{"compound": "a-Al2O3 slab with 7.2 surface OH per nm²", "system": "MoCl5 adsorbed on a full inhibitor layer of phenol (bound by phenol + OH* → C6H5O* + H2O; 3.6 per nm²), 1.11 nm² cell", "method": "r²SCAN+rVV10", "remark": "one patch of a glass that a learned potential made; the slab has a lower form", "shortest distance from the molecule's Cl to an inhibitor's H [Å]": 2.86, "height of the precursor's Mo above the undisturbed layer's top heavy atom [Å]": 1.3, "net Bader charge of the adsorbed molecule [e]": -0.17}
{"compound": "bare Mo(110)", "system": "MoCl5 adsorbed on a full inhibitor layer of acetone (bound by acetone → C3H5O* + ½ H2; 4.6 per nm²), 1.54 nm² cell", "method": "r²SCAN+rVV10", "remark": "the adsorbed precursor is ionized, so this holds only at about one per cell", "shortest distance from the molecule's Cl to an inhibitor's H [Å]": 2.62, "height of the precursor's Mo above the undisturbed layer's top heavy atom [Å]": 2.7, "net Bader charge of the adsorbed molecule [e]": -0.84}
{"compound": "a-Si3N4 with 4.3 NH2/nm² and 4.3 NH/nm²", "system": "MoCl5 adsorbed on a full inhibitor layer of butylamine (bound by BuNH2 → C4H11N*; 1.7 per nm²), 1.16 nm² cell", "method": "r²SCAN+rVV10", "remark": "one patch of a glass that a learned potential made; the slab has a lower form", "shortest distance from the molecule's Cl to an inhibitor's H [Å]": 2.17, "shortest distance from the molecule's Mo to the surface's N [Å]": 2.36, "height of the precursor's Mo above the undisturbed layer's top heavy atom [Å]": -0.3, "net Bader charge of the adsorbed molecule [e]": -0.95}
{"compound": "a-HfO2 slab with 6.7 surface OH per nm²", "system": "dichlorobis(cyclopentadienyl)hafnium adsorbed on a full inhibitor layer of aniline (bound by aniline + OH* → C6H6N* + H2O; 4.2 per nm²), 1.19 nm² cell", "method": "r²SCAN+rVV10", "remark": "one patch of a glass that a learned potential made", "shortest distance from the molecule's Cl to an inhibitor's H [Å]": 2.75, "height of the precursor's Hf above the undisturbed layer's top heavy atom [Å]": 1.6, "net Bader charge of the adsorbed molecule [e]": 0.00}
{"compound": "a-SiO2 slab with 4.1 surface OH per nm²", "system": "MoOCl4 adsorbed on a full inhibitor layer of (dimethylamino)trimethylsilane (bound by SiMe3(NMe2) + H* → SiC3H9* + C2H7N; 2.8 per nm²), 1.45 nm² cell", "method": "r²SCAN+rVV10", "remark": "one patch of a glass that a learned potential made; the slab has a lower form", "shortest distance from the molecule's Cl to an inhibitor's H [Å]": 2.85, "height of the precursor's Mo above the undisturbed layer's top heavy atom [Å]": 1.4, "net Bader charge of the adsorbed molecule [e]": -0.03}
{"compound": "bare W(110)", "system": "MoCl5 adsorbed on a full inhibitor layer of methanethiol (bound by MeSH → CH3S* + ½ H2; 8.1 per nm²), less one molecule per cell,, 1.48 nm² cell", "method": "r²SCAN+rVV10", "remark": "the adsorbed precursor is ionized, so this holds only at about one per cell; the reference layer relaxed to a lower form", "shortest distance from the molecule's Cl to an inhibitor's H [Å]": 2.60, "height of the precursor's Mo above the undisturbed layer's top heavy atom [Å]": 3.2, "net Bader charge of the adsorbed molecule [e]": -0.90}